We ran HSEsol on InAl6Sb7 (space group R3) and found that its calculated smallest direct gap is 1.900 eV and its harmonic mean of the directional hole effective masses is 0.181 m_0.

When unstrained CrSi2 (P6222) is measured, the smallest direct gap is 0.67 eV (optical absorption). We ran HSE06 hybrid DFT on C40 CrSi2 (space group P6222) (+1.5% biaxial strain in the (0001) plane, other dimensions held) and found that its calculated smallest direct gap is 1.577 eV, its E_strain is 7.923 meV atom⁻¹ and its average in-plane stress (tensile positive) is 7.382 GPa.

When LaIn2BiSe4 (space group P2/m) (-1.2% biaxial strain in the (010) plane) is calculated with r2SCAN meta-GGA (remark: doubtful: the gap is so narrow that the bands may be crossed or inverted), the calculated smallest direct gap is 0.557 eV.

When monoclinic ZrTiSSe₃ (space group Pm) (+1% uniaxial strain along [001]) is calculated with HSE12s, the calculated smallest direct gap is 0.824 eV.